MgSnBr6 (R-3, rhombohedral), (0001) biaxial strain, ε∥ = +3%, ε⊥ = 0 by GW (G0W0@HSE06) => calculated Eg (direct) 3.158 eV
InCuS2 (P3m1, trigonal), lattice parameters set to YCuS2 values by HSE06 => mean NN distance 2.398 Å, average distance from the In site to its 6 nearest neighbors 2.692 Å
Ag2ZnSe4 (I41/a, tetragonal) by r2SCAN => volumetric mass density 6.470 g/cm³, mean NN distance 2.521 Å, lattice parameter a 6.825 Å, lattice parameter c 13.16 Å, average distance from the Zn site to its 8 nearest neighbors 2.897 Å
Ba2SnO4 (P21/m, monoclinic), at 4 gigapascals by DSH => calculated E_gap 6.21 eV